Compound & Symmetry & Case & Method & Mean atomic volume [Å³/atom] \\
\hline
ScBa2Cu3O7 & Pmmm & at 2 GPa & PBEsol & 12.3 \\
SnCO4 & P4/nbm & - & SevenNet-l3i5 (machine-learned potential) & 9.0 \\
Mg8S7Se & P3m1 & - & PBE & 23.5 \\
PtCoB2 & I-4m2 & - & CHGNet 0.3.0 (machine-learned potential) & 9.5 \\